Ba4AsBiO [I4mm] was studied in PBEsol, where its minimum optical phonon frequency ω_min at the Γ point (imaginary modes negative) equals 35.65 1/cm, its Tr(κ_L)/3 at 300 K equals 0.661 W/(m K), its lattice thermal conductivity κ_⊥ (normal to c) at 300 K equals 0.730 W/(m K), its lattice thermal conductivity κ_L along c at 300 K equals 0.525 W/(m K) and its mean phonon thermal conductivity κ_ph at 300 K, excluding phonon-isotope scattering equals 0.662 W/(m K).